{"formula": "*C2H5 → *C2H4 + *H on NbSi2(10-12) (Si-terminated)", "xc": "RPBE//rev-vdW-DF2", "remark": "not checked against measurements", "energy change of the surface reaction, each species adsorbed on its own [eV]": 0.39}
{"formula": "elementary step CCHCCHCHO* + O* → CCHCCHCO* + OH* on Ru(0001)", "xc": "rev-vdW-DF2", "remark": "this method missed its lab check", "E_a relative to separately adsorbed reactants [eV]": 1.55}